Calculated properties

interstitial O atom in the vicinity of the a-ZrO2/a-Al2O3 interface (interface 2, 4.4 Å into a-ZrO2, charge +2: bonded to 2 O + 1 Zr, charge -2: bonded to 3 Zr) was studied in HSE06 hybrid DFT (remark: one site in one model; this method missed its lab check; includes rebonding), where its energy of the vertical +1 → 0 charge transition level measured from the valence band edge of amorphous ZrO2 equals 3.26 eV, its relaxation energy after the vertical transition from charge +1 to 0 equals 1.90 eV and its mass-weighted displacement ΔQ between charge states +1 and 0 equals 15.5 amu^½ Å.